Simulation summary

polar orthorhombic (Pca21) ZrO2 with Ti on 12.5% of the cation sites, clamped to the polar phase's (001) plane at 0% biaxial strain, in its own lowest orientation, one quasi-random Zr28Ti4O64 cell
functional: HSE06 on r2SCAN+rVV10 geometries
remark: not checked against measurements
top of the occupied states relative to that of the polar orthorhombic Pca2_1 film, anion-aligned: 0.00 eV
ΔE_CBM vs polar Pca21 film (anion alignment): 0.00 eV

ferroelectric Pca21-phase Hf0.5Zr0.5O2 with uncompensated V_O (3.12% of O sites), clamped to the polar phase's (111) plane at 0% biaxial strain, in its own lowest orientation, one quasi-random Hf16Zr16O62 cell
functional: HSE06 on r2SCAN+rVV10 geometries
remark: not checked against measurements
top of the occupied states relative to that of the polar orthorhombic Pca2_1 film, anion-aligned: 0.00 eV
ΔE_CBM vs polar Pca21 film (anion alignment): 0.00 eV